Calculated properties

| crystal | space group | case | method | remark | result |
|---|---|---|---|---|---|
| Si | - | C-Sb pair (C_Si–Sb_Si), μ_tot(q = +1) = 0 μB, μ_tot(q = 0) = 1 μB | DD-r2SCAN + one-dimensional multiphonon theory with HSE06 coupling | the pair isn't bound at some charges; from an extrapolated curve; near or past the s-wave limit, so it only shows fast capture; such values missed their lab check badly, and real capture can be far faster | σ_n(T = 300 K) for direct multiphonon capture of an electron at a defect of charge +1 1.7e-12 cm² |
| 3C-SiC | F-43m | Co on Si's site, net spin 4 μB at charge -1 and 3 μB at charge -2 | HSE06 + one-dimensional multiphonon theory | the spin is unsure; other routes probably dominate; such values missed their lab check badly, and real capture can be far faster | σ_n(T = 300 K) for direct multiphonon capture of an electron at a defect of charge -1 5.2e-23 cm²; σ_n(T = 150 K) for direct multiphonon capture of an electron at a defect of charge -1 1.7e-23 cm²; σ_n(T = 450 K) for direct multiphonon capture of an electron at a defect of charge -1 8.2e-23 cm²; electron capture coefficient C_n at 300 K by direct multiphonon capture, initial charge state -1 1.1e-15 cm³/s; E_σ for electron capture near 300 K, initial charge state q = -1 0.03 eV |
| ZnO | - | Sn-H pair (Sn_Zn–H_i), μ_tot(q = +2) = 1 μB, μ_tot(q = +1) = 0 μB | HISS + one-dimensional multiphonon theory with HSE06 coupling | one charge is never the lowest (negative U); the pair isn't bound at some charges; from an extrapolated curve; such values missed their lab check badly, and real capture can be far faster | σ_n(T = 300 K) for direct multiphonon capture of an electron at a defect of charge +2 1.7e-15 cm² |
| GaN | - | As-As pair (As_N–As_N), μ_tot(q = +2) = 0 μB, μ_tot(q = +1) = 1 μB | r2SCAN + one-dimensional multiphonon theory with HSE06 coupling | other routes probably dominate; such values missed their lab check badly, and real capture can be far faster | σ_n(T = 300 K) for direct multiphonon capture of an electron at a defect of charge +2 8e-20 cm² |
| AlN | - | Mg-H pair (Mg_Al–H_i), μ_tot(q = -1) = 1 μB, μ_tot(q = -2) = 0 μB | HSE06 + one-dimensional multiphonon theory | one charge is never the lowest (negative U); the pair isn't bound at some charges; other routes probably dominate; depends on where the coupling is taken; such values missed their lab check badly, and real capture can be far faster | hole capture cross-section σ_p at 300 K via direct multiphonon emission, defect charge q = -2 before capture 3.8e-21 cm²; hole capture cross-section σ_p at 150 K via direct multiphonon emission, defect charge q = -2 before capture 5e-21 cm²; hole capture cross-section σ_p at 450 K via direct multiphonon emission, defect charge q = -2 before capture 6e-21 cm²; nonradiative hole capture coefficient at 300 K, direct multiphonon emission, for a centre initially in charge state -2 3.6e-14 cm³/s; local Arrhenius activation energy of the cross-section for capturing a hole at charge -2, near 300 K 0.01 eV |
| beta-Ga2O3 | C2/m | Re atom occupying a Ga lattice site, Ga site in a shell of 6 O, mean radius 2.00 Å, charge states +2 and +1 with net moments of 2 μB and 3 μB respectively | r2SCAN + one-dimensional multiphonon theory with HSE06 coupling | the host also self-traps holes; from an extrapolated curve; other routes probably dominate; the repulsion is overstated; such values missed their lab check badly, and real capture can be far faster | hole capture cross-section σ_p at 300 K via direct multiphonon emission, defect charge q = +1 before capture 1.1e-22 cm² |
| HfO2 | Pca21 | Mg atom occupying a Hf lattice site, μ_tot(q = -1) = 1 μB, μ_tot(q = -2) = 0 μB | HSE06 + one-dimensional multiphonon theory | one charge is never the lowest (negative U); from an extrapolated curve; near or past the s-wave limit, so it only shows fast capture; such values missed their lab check badly, and real capture can be far faster | hole capture cross-section σ_p at 300 K via direct multiphonon emission, defect charge q = -2 before capture 7e-13 cm²; hole capture cross-section σ_p at 150 K via direct multiphonon emission, defect charge q = -2 before capture 1.6e-12 cm²; hole capture cross-section σ_p at 450 K via direct multiphonon emission, defect charge q = -2 before capture 4.1e-13 cm²; nonradiative hole capture coefficient at 300 K, direct multiphonon emission, for a centre initially in charge state -2 4.4e-06 cm³/s; local Arrhenius activation energy of the cross-section for capturing a hole at charge -2, near 300 K -0.03 eV |
| alpha-Al2O3 | - | C atom occupying an Al lattice site, μ_tot(q = -2) = 1 μB, μ_tot(q = -3) = 2 μB | r2SCAN + one-dimensional multiphonon theory with HSE06 coupling | one charge is never the lowest (negative U); the spin is unsure; such values missed their lab check badly, and real capture can be far faster | σ_n(T = 300 K) for direct multiphonon capture of an electron at a defect of charge -2 1.4e-18 cm² |